DFT-r2SCAN run on Ba3Pt2Au4 (C2/m, #12) finished: C_abs/V of a small sphere in water (400–700 nm) = 14 μm²/μm³, C_abs/V of a small sphere in water (700–1350 nm) = 7.2 μm²/μm³
DFT-r2SCAN run on RbAu4In6 (P-6m2) finished: C_abs/V of a small sphere in water (400–700 nm) = 14 μm²/μm³, C_abs/V of a small sphere in water (700–1350 nm) = 2.5 μm²/μm³
DFT-r2SCAN run on Au2Be (I4/mmm, #139) finished: C_abs/V of a small sphere in water (400–700 nm) = 30 μm²/μm³, C_abs/V of a small sphere in water (700–1350 nm) = 1.2 μm²/μm³
DFT-r2SCAN run on Ca3Ni4Cu4 (I-43m, #217) finished: C_abs/V of a small sphere in water (400–700 nm) = 22 μm²/μm³, C_abs/V of a small sphere in water (700–1350 nm) = 4.3 μm²/μm³
DFT-r2SCAN run on HfAu2Zn3 (P6/mmm, #191) finished: C_abs/V of a small sphere in water (400–700 nm) = 16 μm²/μm³, C_abs/V of a small sphere in water (700–1350 nm) = 5.1 μm²/μm³
DFT-r2SCAN run on CrFeRh (I4mm, #107) finished: C_abs/V of a small sphere in water (400–700 nm) = 10 μm²/μm³, C_abs/V of a small sphere in water (700–1350 nm) = 2.4 μm²/μm³
DFT-r2SCAN run on Ca2Ag4InAl3 (P-4m2) finished: C_abs/V of a small sphere in water (400–700 nm) = 30 μm²/μm³, C_abs/V of a small sphere in water (700–1350 nm) = 4.0 μm²/μm³
DFT-r2SCAN run on Sr2Ag3AlGe4 (P-4m2) finished: C_abs/V of a small sphere in water (400–700 nm) = 16 μm²/μm³, C_abs/V of a small sphere in water (700–1350 nm) = 7.0 μm²/μm³